First-principles data

CaNd3Te4 [R-3m]
functional: r2SCAN
formation energy: -1.7 eV per atom

VO [Pbcm], temperature: 300, grain: 20
functional: r2SCAN
share of the heat-carrying phonons' scattering that is by four-phonon collisions at 300 K by the Boltzmann equation in r2SCAN: 3.4 %
free path beyond which half of the heat is carried at 300 K by the Boltzmann equation in r2SCAN: 90.9 nm